## monoclinic Nb2VS6 in Cm
HSE06+D3(BJ) results
remark: doubtful
computed band gap: 0.5 eV

## cubic Co2FeSi in Fm-3m, W_Fe center, 1 in 8
r2SCAN results
energy of substitution: 1.4 eV

## hexagonal TiW2AlC2 in P63/mmc, Ga_Al center, 1 in 8
r2SCAN results
energy of substitution: 0.3 eV

## orthorhombic Mo3VTe8 in Pmm2, neutral Vac_Te center (site 3 of 4), 24-atom cell
r²SCAN+rVV10 results
remark: doubtful
electronic density of states near the Fermi level (within about 0.4 eV): 0.313 states/eV per atom
spin polarization near the Fermi level: -2.74 %
net μ_spin per cell: 1.136 μB
largest single-site spin moment (m_max): 1.678 μB